Si-Si bond scission (Si cluster model: Si(SiH3)F2-SiH3, etchant: HF + CH3COOH, solvent: water), 3 further explicit waters, etchant at 1 mol/L, its parts already together, an alternative to the lowest path found, associative path
functional: ωB97M-V/C-PCM//B3LYP-D4
remark: this method missed its lab check
Gibbs free energy barrier at 25 °C (largest rise from the reactants or any preceding minimum): 94.2 kJ/mol

aqueous acid attack by H3O⁺ on cluster-modeled SnO2 (Sn(OH)3-OSn(OH)3) with hydrolytic Sn-O bond rupture, 1 further explicit water, etchant at 1 mol/L, hydrolysis
functional: PBE0-D3(BJ)/SMD//B3LYP-D4
remark: this method missed its lab check; the metal has fewer neighbors than in many solids, so may react far more easily than its film; the metal may hold too few waters; with so few waters the separated reactants lie too high, so the etchant seems too reactive; ωB97M-V's barriers on metals are below measured ones; forms with a further bridge, which can be much lower, were left out
Gibbs free energy barrier at 25 °C (largest rise from the reactants or any preceding minimum): 32.2 kJ/mol
log10 of the Eyring rate constant per bond (s⁻¹) at 25 °C and 1 M etchant: 7.1